SiH3Cl over a complete fcc-hollow H adlayer on Ru(0001), 0.99 intact molecules per nm²; vdW-DF2 (remark: not checked against measurements); adsorption energy, defined as E(adsorbate/surface) − E(surface) − E(free adsorbate) -0.27 eV
non-crystalline Al2O3 with 7.2 surface OH groups per square nanometer, reaction O-[C4H12NSi]* + Mo(NtBu)2(NMe2)2 → O-Mo(NtBu)2(NMe2)* + [C4H12NSi]NMe2 (Mo(NtBu)2(NMe2)2 = bis(tert-butylimido)bis(dimethylamido)molybdenum) at a full inhibitor layer of bis(dimethylamino)dimethylsilane (bound by SiMe2(NMe2)2 + H* → SiC4H12N* + C2H7N; 1.8 per nm²), less one molecule per cell,, supercell area of 1.11 nm²; rev-vdW-DF2//r2SCAN+rVV10 (remark: not checked against measurements; an unconfirmed saddle; one patch of a glass that a learned potential made; other bonds change too; the slab has a lower form); transition-state energy relative to the separated reactants 0.66 eV
bare amorphous InGaZnO4, surface In atom (bonded to 3 O, and to C of the adsorbate; 0.5 Å below the adsorbate-free surface's top heavy atom) beside reacted ZnMe2 (split into CH3Zn (on O) and CH3 (on In)), coverage 0.86 per nm²; HSE06 ΔSCF on r2SCAN+rVV10 geometries (remark: its lab check passed, but had no case like this; one small patch, and a learned potential made the glass; other products may be lower); ΔE_B(In 3d5/2) relative to the substrate line -0.21 eV
B on the Si site at the coincidence interface between B20 CoSi(001) and Ti-terminated TiN(111), ground-state solute site, one solute per 1.15 nm² of interface, lattice-matched at 6:15 surface cells with a 0° twist, TiN strained by 1.5% and -2.4%; r2SCAN (remark: an idealized interface, with no sites tried inside the TiN; the host has moments that may be an artifact; the interface was relaxed in a higher electronic state); distance from the B solute to the nearest Co atom 1.98 Å; distance from the B solute to the nearest Si atom 2.30 Å; distance from the B solute to the nearest Ti atom 2.37 Å; Bader charge on the B solute atom -0.45 e; Hirshfeld magnetic moment on the B solute atom 0.00 μ_B; Voronoi polyhedral volume of the B solute atom 9.4 Å³
excess Au atom in non-crystalline As2Se3, total cell charge -1, mean over cells of the lowest-energy site; r2SCAN (remark: a learned potential made the glass; the guest binds to a flaw of the glass in some cells); Bader charge on the Au atom -0.01 e; net spin moment 0 μ_B
the reaction NH3* + O* → NH2* + OH* on Mo(110) precovered with 8.0 O per nm², 1.12 nm² cell; r2SCAN+rVV10//rev-vdW-DF2 (remark: the same calculation in rev-vdW-DF2 missed its lab check on clean surfaces' barriers); activation energy E_a (reference: reactants adsorbed separately) 1.05 eV; reverse reaction barrier with respect to separately adsorbed products 0.81 eV; TS energy shift, covered minus clean surface, gas-referenced 0.54 eV
S + Sb system (two neutral atoms in free space), lowest-energy state found, ratio of the interatomic potential to the unscreened nuclear repulsion; scalar-relativistic r2SCAN (remark: not checked against measurements); screening function φ(0.25 Å) 0.183; screening function φ(0.3 Å) 0.147; screening function φ(0.35 Å) 0.117; screening function φ(0.4 Å) 0.0941; screening function φ(0.45 Å) 0.0767; screening function φ(0.5 Å) 0.0636
clean Cu(111), O atom (bonded to O, and to 2 Cu of the surface; one of 2 alike) of intact adsorbed O3, surface concentration Γ = 1.14 nm⁻²; RPBE ΔSCF on r2SCAN+rVV10 geometries (remark: not checked against measurements; at best metastable, as a reacted form is lower); ΔE_B(O 1s) vs. O bonded to O in O3(g), Φ of the adsorbate-free surface added -6.20 eV